DFT (PBE) run on TiPtSi2 [Pmn21] finished: atomic volume = 14.6 A^3/atom
revTPSS run on ordered GaTe0.5Se0.5 [P63mc], 2D slab, 2 ML finished: harmonic mean of the directional hole effective masses = 0.200 m₀
DFT (PBE) run on LiSbSn2O6 [R3], Nb substituting for Sn (site 1 of 2), 1 in 6 finished: a = 5.636 Å, cell length c = 14.40 Å, ⟨d⟩ from the doped site to its 6 NNs = 2.029 Å, volumetric strain based on volume per atom = 1.853 %
DFT (PBEsol) run on galena (PbS) [Fm-3m], neutral S-on-Pb antisite, 32-atom cell (remark: doubtful: the moment doesn't fit the electron count, so bands are partly filled on this k-mesh) finished: total spin magnetic moment of the cell = 1.72 μB, largest on-site spin moment = 0.405 μB